{"compound": "atomic Zr adsorbed on the Si-terminated surface of (130)-oriented C49 ZrSi2", "system": "most stable termination, unreconstructed", "method": "r2SCAN + transition-state theory with r2SCAN vibrations", "remark": "this method missed its lab check on pure metals' adatoms; its lowest form is Si vacancy plus Si adatom plus Zr adatom; a lower path may exist; may depend on the cell's size; uses lower magnetic states in which it wasn't relaxed; this ideal face wouldn't be stable in equilibrium", "log10 of the defect diffusivity perpendicular to [001] in cm²/s at 300 °C": -24.0, "log10 of the surface-layer thickness–diffusivity product for mass transport (δD, cm^3 s^-1), 100 °C, across [001], at exact stoichiometry": -67.1, "log10 of the surface-layer thickness–diffusivity product for mass transport (δD, cm^3 s^-1), 300 °C, across [001], at exact stoichiometry": -46.3, "log10 of the surface-layer thickness–diffusivity product for mass transport (δD, cm^3 s^-1), 400 °C, across [001], at exact stoichiometry": -40.6}
{"compound": "WSi2(110) surface W vacancy (C11b, Si/W-terminated)", "system": "ideal, unreconstructed surface", "method": "r2SCAN + transition-state theory with r2SCAN vibrations", "remark": "this method missed its lab check on pure metals' adatoms; may not be converged with the cell's size; this ideal face wouldn't be stable in equilibrium", "log10 of the defect diffusivity perpendicular to [-110] in cm²/s at 300 °C": -23.4}
{"compound": "tetragonal molybdenum disilicide", "space_group": "#139", "system": "Si_Mo-V_Mo pair", "method": "PBEsol + transition-state theory with r2SCAN vibrations", "remark": "the same calculation in r2SCAN missed its lab check on diffusion in compounds; a lower path may exist", "lg D of the migrating defect in the [001] direction (c axis), D in cm² s⁻¹, 300 °C": -56.0}
{"compound": "orthorhombic iridium monosilicide", "space_group": "#62", "system": "Ir vacancy", "method": "RPBE + transition-state theory with r2SCAN vibrations", "remark": "the same calculation in r2SCAN missed its lab check on diffusion in compounds; the perfect crystal would probably distort at 0 K; a lower path may exist; the crystal distorts easily, so it may depend on the cell", "log10 of the defect diffusion coefficient along the a axis in cm²/s at 300 °C": -24.9}
{"compound": "hexagonal Al3Y", "space_group": "#194", "system": "Al_Y-V_Y pair", "method": "PBEsol + transition-state theory with r2SCAN vibrations", "remark": "the same calculation in r2SCAN missed its lab check on diffusion in compounds", "lg D of the migrating defect in the [001] direction (c axis), D in cm² s⁻¹, 300 °C": -24.4}
{"compound": "Si monovacancy on the Si termination of ThSi2-type LaSi2(101)", "system": "most stable of the surface-atom displacements tried in the original surface cell", "method": "r2SCAN + transition-state theory with r2SCAN vibrations", "remark": "this method missed its lab check on pure metals' adatoms; a lower path may exist; this form of the face wouldn't be stable in equilibrium", "log10 of the defect diffusivity perpendicular to [010] in cm²/s at 300 °C": -15.9}